{"compound": "monoclinic Na2H2Cl3F", "space_group": "Pm", "method": "r2SCAN+D3(BJ)-ATM", "highest zone-centre vibration of the computed cell [cm⁻¹]": 2597}
{"compound": "orthorhombic ordered Zn0.5Cd0.5Se0.25Te0.75", "space_group": "Amm2", "method": "r²SCAN", "highest zone-centre vibration of the computed cell [cm⁻¹]": 181.1}
{"compound": "LaLuO3", "space_group": "P-6m2", "method": "GGA-PBEsol", "highest zone-centre vibration of the computed cell [cm⁻¹]": 624.0}
{"compound": "monoclinic CuPdNi2", "space_group": "P2/m", "method": "MACE-MPA-0 (machine-learned potential)", "highest zone-centre vibration of the computed cell [cm⁻¹]": 279.6, "energy of mixing from PdNi and CuNi in the R-3m structure [meV/atom]": -2.351}